Calculated properties

We ran DD-RSH-CAM on Mg on Mo's site in 2H-MoTe2 [P63/mmc] (remark: this charge state isn't settled) and found that its distance between Mg and its nearest neighbor Te in the 0 charge state is 2.79 Å, its distance of the Mg atom from the lattice site, charge 0 is 0.30 Å, its distance between Mg and its nearest neighbor Te in the -1 charge state is 2.81 Å, its distance of the Mg atom from the lattice site, charge -1 is 0.09 Å, its distance between Mg and its nearest neighbor Te in the -2 charge state is 2.81 Å and its distance of the Mg atom from the lattice site, charge -2 is 0.07 Å.
We ran LAK on r2SCAN geometries on an H atom (of a hydroxyl; nearest O at 0.969 and 2.39 Å; its O has In at 2.10 Å (which has 5 O), In at 2.23 Å (6 O)) at interstitial H (charge -1; as a hydroxyl; nearest metals In at 2.5 Å, In at 2.6 Å, In at 2.6 Å, Ga at 2.7 Å and Zn at 3.0 Å) in amorphous phase of In-Ga-Zn-O with 5:1:3 cation stoichiometry (remark: such values missed their lab check, which had only other elements; a learned potential made the glass; it may ionize in a larger cell; metals trap two of the electrons, and in HSE06 such forms are almost never as stable as charge +1) and found that its ²H quadrupolar coupling constant (C_Q) is 0.292 MHz and its η$_Q$ is 0.01.
We ran r2SCAN on HSE06 geometries on Al at the Si position next to Be at the Si position in 4H-SiC (4H polytype, charge 0, spin 1/2, on the hexagonal site of Si and the quasi-cubic site of Si, about Cs symmetry, nucleus: C with 3 Si at 1.86 to 1.87 Å and 1 Be at 2.10 Å, with the most spin, mean of 2 alike) (remark: the ground state is unsure; may be spin-contaminated; in a test radical the isotropic part was over 25% off the all-electron value) and found that its ¹³C Fermi contact term a is 62.1 MHz and its ¹³C anisotropic hyperfine parameter b (A∥ = a + 2b) is 30.7 MHz.
When substitutional Co on the Al sublattice at the Σ7 (321)/[$\bar{1}$11] STGB in CsCl-type NiAl (solute coverage of one atom per 0.92 nm²) is calculated with PBEsol (remark: not checked against measurements), the ΔE$_{seg}$ for the lowest-energy segregation site, bulk NiAl substitutional reference (negative = attractive) is -0.31 eV.